Computed values

Si: silicon with 1 C, 1 P and 1 H added, and 1 Si removed, in charge state +2, structure 7d9f0c | PBEsol | energy from the start -2.40 eV